Computed values

crystal & system & theory & remark & result \\
\hline
bond scission step CoCl$_{2}$* → CoCl* + Cl* on the Al/Co-terminated (110) facet of CoAl decorated with Al adatoms at 14.3 nm⁻² & supercell area of 0.91 nm² & harmonic transition-state theory on optB88-vdW//rev-vdW-DF2 & the same calculation in rev-vdW-DF2 missed its lab check on clean surfaces' barriers; an adsorbed state may be short-lived; it may split as it lands & log10 of the forward rate constant in s⁻¹ at 200 °C 10.4; log10 of the forward rate constant in s⁻¹ at 300 °C 10.8; log10 of the forward rate constant in s⁻¹ at 400 °C 11.0 \\
Rh(CH$_{2}$CHCH$_{2}$)(CO)$_{2}$* ⟶ Rh(CH$_{2}$CHCH)(CO)$_{2}$* + H* on a 20.2 nm⁻² Rh-precovered, Si-terminated RhSi(011) surface (MnP type, b < a < c) & supercell area of 1.58 nm² & harmonic transition-state theory on rev-vdW-DF2 & this method missed its lab check on clean surfaces' barriers; an adsorbed state may be short-lived; it may split as it lands; the barrier may be too high, as the path starts above the reactants' lowest state; may be too fast, as any rise to the separated fragments isn't counted & log10 of the forward rate constant in s⁻¹ at 200 °C 5.9; log10 of the forward rate constant in s⁻¹ at 300 °C 7.3; log10 of the forward rate constant in s⁻¹ at 400 °C 8.3 \\
reaction Cu(hfac)(vtms)* → Cu(CF3C(O)CC(CF3)O)(vtms)* + H* on Al-terminated θ-CuAl2(001) precovered with 1.6 CH3CH(CH2)CH3 per nm² & 1.83 nm² cell, hfac: hexafluoroacetylacetonate, vtms: vinyltrimethylsilane, SiC5H12 & harmonic transition-state theory on rev-vdW-DF2 & this method missed its lab check on clean surfaces' barriers; the layer has a lower arrangement that the search missed; may be too fast, as any rise to the separated fragments isn't counted & log10 of the forward rate constant in s⁻¹ at 200 °C -10.2; log10 of the forward rate constant in s⁻¹ at 300 °C -6.1; log10 of the forward rate constant in s⁻¹ at 400 °C -3.2; log10 of the reactive sticking coefficient at 300 °C, neglecting site blocking by the layer 0.0 \\
NH$_{3}$* + Br* → NH$_{2}$* + HBr* over Mo(321) at an Br precoverage of 6.3 per nm² & supercell area of 1.11 nm² & harmonic transition-state theory on r²SCAN+rVV10//rev-vdW-DF2 & the same calculation in rev-vdW-DF2 missed its lab check on clean surfaces' barriers; the layer rearranges into a higher form than its reference, and a lower one may exist & log10 of the forward reaction rate per site in s⁻¹ at unit coverages and 200 °C -5.2; log10 of the forward reaction rate per site in s⁻¹ at unit coverages and 300 °C -2.1; log10 of the forward reaction rate per site in s⁻¹ at unit coverages and 400 °C 0.1 \\
reaction SiH4* → SiH3* + H* on Si-terminated tetragonal MoSi2(112) precovered with 3.6 (Cp) per nm² & supercell area of 1.65 nm² & harmonic transition-state theory on optB88-vdW//rev-vdW-DF2 & the same calculation in rev-vdW-DF2 missed its lab check on clean surfaces' barriers; the barrier may be too high, as the path starts above the reactants' lowest state; the layer rearranges into a higher form than its reference, and a lower one may exist; the search may have missed a lower arrangement of the layer & log10 of the forward rate constant in s⁻¹ at 200 °C -0.3; log10 of the forward rate constant in s⁻¹ at 300 °C 1.7; log10 of the forward rate constant in s⁻¹ at 400 °C 3.0; log10 of the reactive sticking coefficient at 300 °C, neglecting site blocking by the layer -10.1 \\
SiH$_{4}$* → SiH$_{3}$* + H* on Co/Si-terminated CoSi(100) with 1.9 Cp/nm² preadsorbed & supercell area of 1.56 nm² & harmonic transition-state theory on r²SCAN+rVV10//rev-vdW-DF2 & the same calculation in rev-vdW-DF2 missed its lab check on clean surfaces' barriers; the slab's lower magnetic state isn't used & log10 of the forward rate constant in s⁻¹ at 200 °C 11.9; log10 of the forward rate constant in s⁻¹ at 300 °C 12.2; log10 of the forward rate constant in s⁻¹ at 400 °C 12.4; log₁₀(k_−1/s⁻¹), reverse step, per site with θ = 1 for each reacting adsorbate, T = 300 °C 8.0; log10 of the reactive sticking coefficient at 300 °C, neglecting site blocking by the layer 0.0 \\
reaction HfCp(NH)Cl2* + H* → HfCp(NH)Cl* + HCl* on Hf/N-terminated HfN(100) & - & harmonic transition-state theory on r²SCAN+rVV10//rev-vdW-DF2 & the same calculation in rev-vdW-DF2 missed its lab check on barriers; the surface itself rearranges; freeing the products takes more than this barrier; only an estimate, as no saddle converged; a reactant or product has no intact minimum & log10 of the forward reaction rate per site in s⁻¹ at unit coverages and 200 °C -11.4; log10 of the forward reaction rate per site in s⁻¹ at unit coverages and 300 °C -7.2; log10 of the forward reaction rate per site in s⁻¹ at unit coverages and 400 °C -4.3 \\
reaction Zr(CH3)CpCl2* → ZrCpCl2* + CH3* on Al-terminated D023-ZrAl3(110) & - & harmonic transition-state theory on r²SCAN+rVV10//rev-vdW-DF2 & the same calculation in rev-vdW-DF2 missed its lab check on barriers & log10 of the forward rate constant in s⁻¹ at 200 °C 12.0; log10 of the forward rate constant in s⁻¹ at 300 °C 12.1; log10 of the forward rate constant in s⁻¹ at 400 °C 12.2; log₁₀(k_−1/s⁻¹), reverse step, per site with θ = 1 for each reacting adsorbate, T = 300 °C 6.9 \\
reaction Ir(MeCp)(cod)* + O* → Ir(cod)* + cyclo[C(CH3)(O)CHCHCHCH]* on Ir(111) precovered with 5.0 O per nm² & 1.61 nm² cell, cod: 1,5-cyclooctadiene & harmonic transition-state theory on optB88-vdW//rev-vdW-DF2 & the same calculation in rev-vdW-DF2 missed its lab check on clean surfaces' barriers; the barrier may be too high, as the path starts above the reactants' lowest state; the path may rise further; only an estimate, as no saddle converged; may be too fast, as any rise to the separated fragments isn't counted & log10 of the forward reaction rate per site in s⁻¹ at unit coverages and 200 °C -10.5; log10 of the forward reaction rate per site in s⁻¹ at unit coverages and 300 °C -6.4; log10 of the forward reaction rate per site in s⁻¹ at unit coverages and 400 °C -3.5 \\
reaction Si2H6* → SiH3SiH2* + H* on Si-terminated IrSi(011) (axes b < a < c) precovered with 2.5 CH2CHCH2 per nm² & supercell area of 1.57 nm² & harmonic transition-state theory on RPBE//rev-vdW-DF2 & it may split as it lands; the saddle has no imaginary mode on a rigid slab; the saddle is mainly another motion than the bond's breaking; the reactant is unbound in this method, so this means little & log10 of the forward rate constant in s⁻¹ at 200 °C 6.8; log10 of the forward rate constant in s⁻¹ at 300 °C 7.6; log10 of the forward rate constant in s⁻¹ at 400 °C 8.1 \\
reaction Ti(CH3CH(CH3)O)4* → Ti(CH3CH(CH3)O)3* + CH3CH(CH3)O* on Si/Ti-terminated C54-TiSi2(131) (axes a < b < c) & - & harmonic transition-state theory on RPBE//rev-vdW-DF2 & the barrier may be too low, as DFT didn't follow the whole path & log10 of the forward rate constant in s⁻¹ at 200 °C 12.5; log10 of the forward rate constant in s⁻¹ at 300 °C 12.5; log10 of the forward rate constant in s⁻¹ at 400 °C 12.6; log₁₀(k_−1/s⁻¹), reverse step, per site with θ = 1 for each reacting adsorbate, T = 300 °C -4.5; log10 of the fraction of gas-phase collisions with the surface that lead to reaction at 300 °C -0.5 \\
Al(CH$_{3}$)$_{2}$Cl$_{2}$(ads) → Al(CH$_{3}$)Cl$_{2}$(ads) + CH$_{3}$(ads) on Ni$_{2}$Al$_{3}$(10-11) with Al termination & - & harmonic transition-state theory on RPBE//rev-vdW-DF2 & - & log10 of the forward rate constant in s⁻¹ at 200 °C 4.9; log10 of the forward rate constant in s⁻¹ at 300 °C 6.1; log10 of the forward rate constant in s⁻¹ at 400 °C 6.9; log₁₀(k_−1/s⁻¹), reverse step, per site with θ = 1 for each reacting adsorbate, T = 300 °C 0.0 \\
cyclo[C(CHC)CH(O)CHCHCH]* + * → cyclo[C(CHC)CH(O)CHCCH]* + H* over Rh(100) & - & harmonic transition-state theory on optB88-vdW//rev-vdW-DF2 & the same calculation in rev-vdW-DF2 missed its lab check on barriers & log10 of the forward rate constant in s⁻¹ at 200 °C 3.8; log10 of the forward rate constant in s⁻¹ at 300 °C 5.5; log10 of the forward rate constant in s⁻¹ at 400 °C 6.7; log₁₀(k_−1/s⁻¹), reverse step, per site with θ = 1 for each reacting adsorbate, T = 300 °C 9.0 \\
reaction Si2Cl6* → 2 SiCl3* on Ni/Si-terminated NiSi(111) precovered with 1.9 (EtCp) per nm² & supercell area of 1.54 nm² & harmonic transition-state theory on optB88-vdW//rev-vdW-DF2 & the same calculation in rev-vdW-DF2 missed its lab check on clean surfaces' barriers; a lower path, on which other bonds change too, may exist; no saddle, and the path may rise further; may be too fast, as any rise to the separated fragments isn't counted & log10 of the forward rate constant in s⁻¹ at 200 °C 3.1; log10 of the forward rate constant in s⁻¹ at 300 °C 5.1; log10 of the forward rate constant in s⁻¹ at 400 °C 6.5; log10 of the reactive sticking coefficient at 300 °C, neglecting site blocking by the layer -4.9 \\
reaction Co(cyclo[CCHCHCHCH])(CO)2* → Co(CO)2* + cyclo[CCHCHCHCH]* on Co/Si-terminated CoSi2(110) & - & harmonic transition-state theory on rev-vdW-DF2 & this method missed its lab check on barriers & log10 of the forward rate constant in s⁻¹ at 200 °C 5.4; log10 of the forward rate constant in s⁻¹ at 300 °C 6.9; log10 of the forward rate constant in s⁻¹ at 400 °C 8.1; log₁₀(k_−1/s⁻¹), reverse step, per site with θ = 1 for each reacting adsorbate, T = 300 °C 7.7 \\
reaction Ru(dmbd)(CO)3* → Ru(CO)3* + dmbd* on Ru(10-15) precovered with 1.2 dmbd per nm² & 1.69 nm² cell, dmbd: 2,3-dimethylbutadiene & harmonic transition-state theory on RPBE//rev-vdW-DF2 & an adsorbed state may be short-lived; may be too fast, as any rise to the separated fragments isn't counted & log10 of the forward rate constant in s⁻¹ at 200 °C 7.2; log10 of the forward rate constant in s⁻¹ at 300 °C 8.1; log10 of the forward rate constant in s⁻¹ at 400 °C 8.7 \\
the reaction Ru(acac)2(CO)2* → Ru(CH3C(O)CHC(CH2)O)(acac)(CO)2* + H* on Al/Ru-terminated RuAl(110) & acac: acetylacetonate & harmonic transition-state theory on RPBE//rev-vdW-DF2 & the reactant is unbound in this method, so this means little & log10 of the forward rate constant in s⁻¹ at 200 °C 12.5; log10 of the forward rate constant in s⁻¹ at 300 °C 12.6; log10 of the forward rate constant in s⁻¹ at 400 °C 12.7 \\
the reaction Zr(MeCp)2(CH3)* → Zr(MeCp)2* + CH3* on Si-terminated ZrSi2(021) (axes c < a < b) & - & harmonic transition-state theory on RPBE//rev-vdW-DF2 & the barrier may be too low, as DFT didn't follow the whole path & log10 of the forward rate constant in s⁻¹ at 200 °C 8.7; log10 of the forward rate constant in s⁻¹ at 300 °C 9.5; log10 of the forward rate constant in s⁻¹ at 400 °C 10.1; log₁₀(k_−1/s⁻¹), reverse step, per site with θ = 1 for each reacting adsorbate, T = 300 °C -2.1 \\
Si$_{2}$Cl$_{6}$* splitting into 2 SiCl$_{3}$* on Si-terminated NbSi$_{2}$(10-12) precovered with 5.2 I per nm² & supercell area of 1.53 nm² & harmonic transition-state theory on optB88-vdW//rev-vdW-DF2 & the same calculation in rev-vdW-DF2 missed its lab check on clean surfaces' barriers; only an estimate, as no saddle converged; may be too fast, as any rise to the separated fragments isn't counted & log10 of the forward rate constant in s⁻¹ at 200 °C -6.6; log10 of the forward rate constant in s⁻¹ at 300 °C -3.3; log10 of the forward rate constant in s⁻¹ at 400 °C -1.0; log10 of the reactive sticking coefficient at 300 °C, neglecting site blocking by the layer -13.8 \\
reaction H2* + Cl* → HCl* + H* on Ru/Si-terminated CsCl-type RuSi(110) precovered with 8.2 Cl per nm² & supercell area of 0.97 nm² & harmonic transition-state theory on rev-vdW-DF2 & this method missed its lab check on clean surfaces' barriers; the layer rearranges into a higher form than its reference, and a lower one may exist; the surface itself rearranges; the layer has a lower arrangement that the search missed; the search may have missed a lower arrangement of the layer & log10 of the forward reaction rate per site in s⁻¹ at unit coverages and 200 °C 3.0; log10 of the forward reaction rate per site in s⁻¹ at unit coverages and 300 °C 4.7; log10 of the forward reaction rate per site in s⁻¹ at unit coverages and 400 °C 5.9 \\
reaction Mo((CH3)3CN)2* → Mo((CH3)3CN)* + (CH3)3CN* on Mo/N-terminated β-Mo2N(001) & - & harmonic transition-state theory on optB88-vdW//rev-vdW-DF2 & the same calculation in rev-vdW-DF2 missed its lab check on barriers; the program warned about an electronic state & log10 of the forward rate constant in s⁻¹ at 200 °C -4.9; log10 of the forward rate constant in s⁻¹ at 300 °C -1.7; log10 of the forward rate constant in s⁻¹ at 400 °C 0.5; log₁₀(k_−1/s⁻¹), reverse step, per site with θ = 1 for each reacting adsorbate, T = 300 °C 8.4 \\
reaction Pt(CH3)3(Cp)* → Pt(cyclo[CCHCHCHCH])(CH3)3* + H* on Pt(111) & - & harmonic transition-state theory on rev-vdW-DF2 & this method missed its lab check on barriers; the barrier may be too low, as DFT didn't follow the whole path & log10 of the forward rate constant in s⁻¹ at 200 °C 8.0; log10 of the forward rate constant in s⁻¹ at 300 °C 8.9; log10 of the forward rate constant in s⁻¹ at 400 °C 9.5; log10 of the fraction of gas-phase collisions with the surface that lead to reaction at 300 °C 0.0 \\
the reaction CH3C(CH2)NCHCHN* → CH2C(CH2)NCHCHN* + H* on Al-terminated NiAl(100) & - & harmonic transition-state theory on rev-vdW-DF2 & this method missed its lab check on barriers & log10 of the forward rate constant in s⁻¹ at 200 °C 2.6; log10 of the forward rate constant in s⁻¹ at 300 °C 4.3; log10 of the forward rate constant in s⁻¹ at 400 °C 5.6; log₁₀(k_−1/s⁻¹), reverse step, per site with θ = 1 for each reacting adsorbate, T = 300 °C -0.3 \\
CH$_{3}$CO* → CH$_{3}$C* + O* on Al/Cu-terminated η2-CuAl(001) (axes b < c < a) & - & harmonic transition-state theory on optB88-vdW//rev-vdW-DF2 & the same calculation in rev-vdW-DF2 missed its lab check on barriers & log10 of the forward rate constant in s⁻¹ at 200 °C 5.3; log10 of the forward rate constant in s⁻¹ at 300 °C 6.5; log10 of the forward rate constant in s⁻¹ at 400 °C 7.4; log₁₀(k_−1/s⁻¹), reverse step, per site with θ = 1 for each reacting adsorbate, T = 300 °C 1.6 \\
reaction TiCl4* → TiCl3* + Cl* on Al-terminated γ-TiAl(110) precovered with 6.6 C2H5 per nm² & supercell area of 1.37 nm² & harmonic transition-state theory on RPBE//rev-vdW-DF2 & the surface itself rearranges; may include the slab's own magnetism; the program warned about an electronic state; an adsorbed state may be short-lived; the saddle has no imaginary mode on a rigid slab; the layer rearranges into a higher form than its reference, and a lower one may exist; may include a further rebuilding of the surface; may be too fast, as any rise to the separated fragments isn't counted; the reactant is unbound in this method, so this means little & log10 of the forward rate constant in s⁻¹ at 200 °C -13.5; log10 of the forward rate constant in s⁻¹ at 300 °C -8.9; log10 of the forward rate constant in s⁻¹ at 400 °C -5.7 \\
HfF$_{4}$(a) + H(a) → HfF$_{3}$(a) + HF(a) step on the Si termination of HfSi(210) (axis lengths b < c < a) & - & harmonic transition-state theory on RPBE//rev-vdW-DF2 & - & log10 of the forward reaction rate per site in s⁻¹ at unit coverages and 200 °C -4.4; log10 of the forward reaction rate per site in s⁻¹ at unit coverages and 300 °C -1.0; log10 of the forward reaction rate per site in s⁻¹ at unit coverages and 400 °C 1.3; log₁₀(k_−1/s⁻¹), reverse step, per site with θ = 1 for each reacting adsorbate, T = 300 °C 10.9 \\
*CH$_{3}$C(CH)CH$_{3}$ → *CH$_{3}$C(C)CH$_{3}$ + *H on Mo$_{5}$Si$_{3}$(110) (Si-terminated) & - & harmonic transition-state theory on r²SCAN+rVV10//rev-vdW-DF2 & the same calculation in rev-vdW-DF2 missed its lab check on barriers & log10 of the forward rate constant in s⁻¹ at 200 °C 6.5; log10 of the forward rate constant in s⁻¹ at 300 °C 7.8; log10 of the forward rate constant in s⁻¹ at 400 °C 8.7; log₁₀(k_−1/s⁻¹), reverse step, per site with θ = 1 for each reacting adsorbate, T = 300 °C 3.6 \\
the reaction SiCl* → Cl* + Si* on Ni-terminated δ-Ni2Si(100) (axes b < a < c) precovered with 3.8 SiCl per nm² & 1.05 nm² cell & harmonic transition-state theory on optB88-vdW//rev-vdW-DF2 & the same calculation in rev-vdW-DF2 missed its lab check on clean surfaces' barriers & log10 of the forward rate constant in s⁻¹ at 200 °C 5.8; log10 of the forward rate constant in s⁻¹ at 300 °C 7.0; log10 of the forward rate constant in s⁻¹ at 400 °C 7.8; log₁₀(k_−1/s⁻¹), reverse step, per site with θ = 1 for each reacting adsorbate, T = 300 °C 8.6 \\
SiH$_{3}$Cl* → SiH$_{3}$* + Cl* over Si-terminated tetragonal WSi$_{2}$(112) in the presence of 9.6 CO per nm² & supercell area of 1.24 nm² & harmonic transition-state theory on optB88-vdW//rev-vdW-DF2 & the same calculation in rev-vdW-DF2 missed its lab check on clean surfaces' barriers; the surface itself rearranges; the layer rearranges into a lower form than its reference; an adsorbed state may be short-lived; the layer has a lower arrangement that the search missed; counts from the reactant's rearranged layer; the top may be too high, as its layer is in a higher form than the reactant's; the search may have missed a lower arrangement of the layer; may include a further rebuilding of the surface; the layer is metastable & log10 of the forward rate constant in s⁻¹ at 200 °C -4.0; log10 of the forward rate constant in s⁻¹ at 300 °C -1.2; log10 of the forward rate constant in s⁻¹ at 400 °C 0.7 \\